DFT results

Cu2ZnSnS4 (I-42m), +2.25% uniaxial strain along [100] by PET-OMat-S (machine-learned potential) → lowest optical phonon at the zone centre (negative if imaginary) 72.05 cm⁻¹